Calculated properties

With GGA-PBEsol, we obtain for Y₃BiTe₂ (C2/m) (remark: doubtful: it relaxed to a cell whose proportions differ from the given one's by over 8%; without LO-TO splitting) a top optical phonon of 172 cm-1.